Nitrogen at an interstitial site (Nᵢ) in alpha-Al₂O₃ (R-3c) (charge +1, spin 1, about C1 symmetry, nucleus: Al with 5 O at 1.78 to 2.00 Å and 1 N at 1.90 Å, 1.9 Å from the atom with the most spin) was studied in PBEsol on HSE06 geometries (remark: a lower, rearranged state exists; the ground state is unsure; the sign means little, as η is near 1), where its quadrupole coupling eQVzz/h of ²⁷Al equals -6.89 MHz.